With r2SCAN+rVV10, we obtain for the reaction B(CH3)3(g) → B(CH3)2* + CH3* (dissociative adsorption; B(CH3)2 goes to the Si rest atom and CH3 to the Si adatom) at an adatom and the nearest rest atom (bare Si and bare Si) on clean (111) surface of silicon in its 2×2 adatom reconstruction (1.54 nm² cell) an interatomic distance of the newly created B-Si bond in the reaction product of 2.05 Å and an interatomic distance of the newly created C-Si bond in the reaction product of 1.88 Å.